First-principles data

[LAK on r²SCAN geometries] amorphous oxide of In and Ga in the atomic ratio 1:1, In atom (neighbours O at 2.06, 2.09, 2.12, 2.15 and 2.39 Å; nearest metal In at 3.29 Å; 2.2 Å from the defect) at an O vacancy (charge +2; the missing O was bonded to 2 In and 1 Ga; nearest metals In at 2.2 Å, In at 2.2 Å, Ga at 2.3 Å, Ga at 3.5 Å and Ga at 3.5 Å) (remark: such values missed their lab check, which had only other elements; a learned potential made the glass): quadrupole coupling C_Q of ¹¹⁵In = -188 MHz, field-gradient asymmetry η = 0.57
[PBEsol ΔSCF on r²SCAN+rVV10 geometries] adsorbate-free Rh(111), C atom (bonded to 2 H and O, and to Rh of the surface) of intact adsorbed HCHO, θ = 1.01 nm⁻² (remark: not checked against measurements): core-level C 1s binding-energy shift (relative to C bonded to 2 H and O in gaseous HCHO, after adding the adsorbate-free surface's work function) = -4.85 eV
[LDA] calcium and hafnium co-doped GaN, hexagonal BN-like polymorph with planarity enforced, 16.7% and 16.7% of cation sites respectively, relaxed lattice parameters and positions (zero stress), one Ga₃₂Ca₈Hf₈N₄₈ SQS, no configurational averaging (remark: not checked against measurements): energy relative to the wurtzite phase = 218.3 meV per formula unit
[transition-state theory on ωB97M(2)//ωB97M-V] the gas-phase reaction SbBr3 + NH3 → SbBr2(NH2) + HBr (remark: not checked against measurements; the saddle lies below the separated products; the barrier from the reactants' complex may be much higher): log10 of the rate per molecule in s⁻¹ under 100 Pa of the co-reactant (200 °C) = -3.4, log10 of the rate per molecule in s⁻¹ under 100 Pa of the co-reactant (300 °C) = -2.3, log10 of the rate per molecule in s⁻¹ under 100 Pa of the co-reactant (400 °C) = -1.5
[r2SCAN] amorphous oxide of In and Ga in the atomic ratio 1:2, O atom (bonded to 1 In and 2 Ga; 3.67 Å from the defect) at interstitial H (charge -1; as H on metal; nearest metals In at 1.8 Å, In at 2.0 Å, Ga at 2.8 Å, In at 3.0 Å and In at 3.6 Å) (remark: such values missed their lab check; a learned potential made the glass; usually not the lowest form at this charge; includes a lasting rearrangement of the glass): quadrupole coupling C_Q of ¹⁷O = 6.28 MHz, field-gradient asymmetry η = 0.43
[r2SCAN] Ta5B6 in Cmmm, r2SCAN structure, axes a < c < b: ballistic conductance per area (across the (001) plane) = 0.565 ×10¹⁵ S/m², ballistic conductance per area (across the (100) plane) = 0.609 ×10¹⁵ S/m², ballistic conductance per area (across the (010) plane) = 0.555 ×10¹⁵ S/m², ballistic conductance per area (across the (110) plane) = 0.611 ×10¹⁵ S/m², ballistic conductance per area (across the (101) plane) = 0.574 ×10¹⁵ S/m², ballistic conductance per area (across the (011) plane) = 0.564 ×10¹⁵ S/m²
[transition-state theory on rev-vdW-DF2//r²SCAN+rVV10] amorphous Al₂O₃ surface with an OH density of 7.2 nm⁻², reaction MoCl5 → MoCl4* + Cl* at a full inhibitor layer of iodoethane (bound by EtI + H* → C2H5* + HI; 4.5 per nm²), less one molecule per cell,, surface cell area 1.11 nm², p = 10 Pa (remark: not checked against measurements; a higher saddle may lie on the way; a product has no bond to the surface, and might desorb; a surface atom is drawn up, over an unknown barrier; an unconfirmed saddle; one patch of a glass that a learned potential made; other bonds change too; the slab has a lower form; with estimated vibrations): log10 of the reverse rate constant in s⁻¹ (400 °C) = 2.1
[r²SCAN+rVV10] a 2-atom Pt cluster on bare TiN(100), lowest form found, unreacted with the surface (remark: this method missed its lab check): binding energy per atom against isolated adatoms (positive if bound) = 0.32 eV, energy to detach one atom as an isolated adatom = 0.65 eV, energy per atom relative to the bulk metal = 1.49 eV, binding energy per atom against free atoms (positive if bound) = 4.62 eV
[PBE0-D3(BJ) on r²SCAN+rVV10 geometries] amorphous fluorinated silicon oxide (SiOF) with 7 at.% fluorine (simulation cell Si₃₆F₈O₆₈), one H2 molecule, at the minimum-energy site of one simulation cell, centre 2.97 Å from the closest atom of the guest-free glass, closest contact H···F = 2.71 Å (remark: not checked against measurements; the glass is a bond-switching model): solution energy (from the free gas, negative if bound) = -0.14 eV
[r2SCAN] silicon substituted for aluminum at the coincidence-site-lattice (CSL) interface of Al₃Sc(111) and Ru(0001), ground-state site, 1 solute atom / 0.87 nm², 3:13 surface-cell match, in-plane rotation 16.1°, strain in Ru 2.7% and 2.7% (remark: an idealized interface, with no sites tried inside the Ru): shortest Si-Ru distance from the solute = 2.32 Å, shortest Si-Al distance from the solute = 2.53 Å, shortest Si-Sc distance from the solute = 2.78 Å, Bader charge of the Si solute = -0.67 e, Voronoi volume of the Si solute = 15.9 Å³
[harmonic transition-state theory on rev-vdW-DF2] HCHO(ads) → HCO(ads) + H(ads) on Ir(111) at a CH precoverage of 3.9 nm⁻², A = 1.03 nm² (remark: this method missed its lab check on clean surfaces' barriers; the saddle is mainly another motion than the bond's breaking): log10 of the forward rate constant in s⁻¹ (200 °C) = 11.7, log10 of the forward rate constant in s⁻¹ (300 °C) = 11.9, log10 of the forward rate constant in s⁻¹ (400 °C) = 12.0, log10 of the backward rate constant in s⁻¹ (300 °C, per site at unit coverages) = 5.7
[CCSD(T)//ωB97X-D3(BJ)] the gas-phase dissociation CH2Cl → CHCl + H (remark: not checked against measurements; a ground state's spin is unsure; spin-contaminated): bond dissociation energy at 0 K = 4.33 eV
[ωB97M-V//PBE0-D3(BJ)] the gas-phase reaction [GaH2Cl]2 → 2 GaH2Cl (remark: not checked against measurements): dissociation enthalpy at 298 K = 105.5 kJ/mol, Gibbs energy of reaction at 298 K and 1 bar = 58 kJ/mol, Gibbs energy of reaction at 500 K and 1 bar = 25 kJ/mol, Gibbs energy of reaction at 700 K and 1 bar = -6 kJ/mol
[r²SCAN ΔSCF on r²SCAN+rVV10 geometries] bare AlN(10-10), C atom (in C3H9Si; bonded to 3 H and Si, and to Al of the surface) of the adsorbed product of the step SiMe3(NMe2) → SiMe3* + NMe2*, coverage 1.08 per nm² (remark: its lab check passed, but had no case like this; the product may have lower forms): core-level C 1s binding energy (from the vacuum level of the adsorbate-free surface, calibrated to one measured line) = 289.70 eV
[ωB97M-V/SMD//B3LYP-D4] P-O bond-breaking step in PSG wet etching by water alone (cluster model PO(OH)₂-OPO(OH)₂), 3 further explicit waters, in pure water, an alternative to the lowest path found, dissociative path (remark: this method missed its lab check; rough, as a constrained structure stands in for a saddle): Gibbs energy barrier at 25 °C (largest rise from the reactants or any minimum reached first) = 128.2 kJ/mol
[r²SCAN+rVV10] bare Ru(0001), reaction Ru(cymene)(chd) → C16H21Ru* + H* (by C-H scission; Ru(cymene)(chd) = (1,3-cyclohexadiene)(p-cymene)ruthenium), 1.01 nm² cell (remark: crowded by its periodic images): Bader charge of the reacting C atom at the transition state = -0.22 e, Bader charge of the reacting H atom at the transition state = 0.00 e
[CCSD(T)//ωB97X-D3(BJ)] gas-phase dissociative electron attachment e⁻ + InMe2(CF3) → InMe(CF3) + CH3⁻ (remark: not checked against measurements): thermochemical threshold energy at 0 K = 2.68 eV
[detailed balance with unit sticking on RPBE//rev-vdW-DF2] surface-bound H₂O on (001)-oriented, Mo/N-terminated beta-phase Mo₂N (remark: the same calculation in rev-vdW-DF2 missed its lab check on binding energies): log10 of the desorption rate constant in s⁻¹ (200 °C) = 12.3, log10 of the desorption rate constant in s⁻¹ (300 °C) = 12.7, log10 of the desorption rate constant in s⁻¹ (400 °C) = 13.0
[DD-PBE0 on HSE06 geometries] monoclinic hafnia in P2₁/c, No. 14, Hf-site Cr, charge +1, spin 1/2, about C1 symmetry, nucleus: Hf with 7 O at 2.02 to 2.25 Å, 3.1 Å from the atom with the most spin: net spin on the atom (in its Voronoi cell) = 0.005 electrons
[r²SCAN ΔSCF on r²SCAN+rVV10 geometries] SiO₂(0001) (α-quartz, 9.7 geminal silanols/nm²), Cl atom (bonded to B; one of 3 alike) of intact adsorbed BCl3, θ = 0.70 nm⁻² (remark: its lab check passed, but had no case like this): core-level Cl 2p3/2 binding energy (from the vacuum level of the adsorbate-free surface, calibrated to one measured line) = 204.87 eV
[r²SCAN ΔSCF on r²SCAN+rVV10 geometries] hydroxylated (1̄11) surface of monoclinic ZrO₂ with 4.5 bridging OH groups per nm², Cl atom (in Cl3Hf; bonded to Hf, and to Zr of the surface; accepting an H bond from O) of the adsorbed product of the step O-H* + HfCl4 → O-HfCl3* + HCl, θ = 0.75 nm⁻² (remark: its lab check passed, but had no case like this; the product may have lower forms): core-level Cl 2p3/2 binding energy (from the vacuum level of the adsorbate-free surface, calibrated to one measured line) = 203.44 eV
[LC-ωPBE-D3(BJ)/SMD//B3LYP-D4] HCl attack in aqueous solution that breaks the Si–Si bond of the silicon model compound SiH₃-SiH₃, 3 extra explicit H2O, [preassociated etchant] = 1 M, direct route, no adduct (remark: this method missed its lab check; a structure keeps a stray imaginary mode): Gibbs energy of the product complex relative to the separated reactants (25 °C) = -33.5 kJ/mol
[LAK on r²SCAN geometries] amorphous In-Ga-Zn oxide (In:Ga:Zn = 1:2:1), Ga atom (bonded to 4 O; 3.42 Å from the defect) at interstitial H (charge +1; as a hydroxyl; nearest metals In at 2.7 Å, Ga at 2.9 Å, In at 2.9 Å, Ga at 3.2 Å and Ga at 3.3 Å) (remark: such values missed their lab check; a learned potential made the glass; includes a lasting rearrangement of the glass): quadrupole coupling C_Q of ⁷¹Ga = 9.7 MHz
[PBEsol ΔSCF on r²SCAN+rVV10 geometries] bare RuAl (110) substrate, P atom (bonded to 3 H, and to Ru of the surface) of intact adsorbed PH3, θ = 1.00 nm⁻² (remark: its lab check passed, but had no case like this; at best metastable, as a reacted form is lower): core-level P 2p3/2 binding energy (from the Fermi level, calibrated to one measured line) = 130.53 eV
[RPBE//rev-vdW-DF2] the reaction Al(CH3)BrCl* → Al(CH3)Cl* + Br* on Al-terminated Al3Ti(110) (remark: this method puts whole depositions too far uphill): reaction energy (each species adsorbed separately) = 0.06 eV
[B2GP-PLYP-D3(BJ)//ωB97X-D3(BJ)] gas-phase electron-impact dissociative ionization e + SiF₄(NH₃) → SiF₄⁺ + NH₃ + 2e (remark: not checked against measurements): thermochemical threshold energy at 0 K = 15.64 eV
[HSE06] GaN (wurtzite), Be content 16.7% and Sn content 16.7% of cation sites, unstressed single-domain crystal, disorder represented by a single Ga₃₂Be₈Sn₈N₄₈ quasirandom cell (remark: not checked against measurements): piezoelectric constant e33 = 0.84 C/m², piezoelectric constant e31 = -0.40 C/m², piezoelectric constant e15 = -0.25 C/m², piezoelectric constant e31,f of a clamped film = -0.63 C/m²
[r2SCAN] amorphous InGaZnO₄ with a low mass density of 5.24 g cm⁻³, Zn atom (bonded to 3 O; 3.21 Å from the defect) at an O vacancy holding two H (charge 0; as two H on metals; the missing O was bonded to 1 In, 1 Ga and 1 Zn; nearest metals Ga at 1.7 Å, Zn at 1.8 Å, In at 2.7 Å, Zn at 2.8 Å and In at 3.5 Å) (remark: not checked against measurements; a learned potential made the glass; with the core hole its sign may differ): initial-state Zn 1s binding-energy shift (relative to its element's mean in the defect-free film) = 0.23 eV, initial-state Zn 1s binding-energy shift (relative to the same atom without the defect) = 0.01 eV
[r²SCAN-D4/SMD//B3LYP-D4 with no outer waters] aqueous half-reaction [MoO3F(H2O)]⁻ + H⁺ + e⁻ ⇌ [MoOF(OH)3]⁻ (remark: the same calculation in ωB97M-V/SMD missed its lab check; the method's mean absolute error on like measurements is 0.26 V): standard reduction potential vs SHE = -0.23 V
[B2GP-PLYP-D3(BJ)//ωB97X-D3(BJ)] dissociative electron capture by gaseous ZrF(OH)₂ to give Zr(OH)₂⁻ and atomic fluorine (remark: not checked against measurements): thermochemical threshold energy at 0 K = 6.39 eV
[PBEsol] Pt in Fm-3m, free-standing 4.07 nm thick (111) film, 18 atomic layers, 300 K, current along [1-21] (remark: not checked against measurements): ballistic conductance per width = 93.9 G₀/nm, ballistic conductance per cross-sectional area = 1.79 ×10¹⁵ S/m², ratio to the bulk's ballistic conductance per area = 0.826, ratio to the bulk's conductivity (at the same constant relaxation time) = 0.707
[r²SCAN+rVV10] m-phase HfO₂ (P21/c) with a zirconium content of 50% of all cations, relaxed lattice parameters and positions (zero stress), one Hf₁₆Zr₁₆O₆₄ SQS, no configurational averaging: effective coordination number of Zr = 6.7, mean bond length of Zr = 2.140 Å, effective coordination number of Hf = 6.7, mean bond length of Hf = 2.129 Å, effective coordination number of O = 3.4, mean bond length of O = 2.135 Å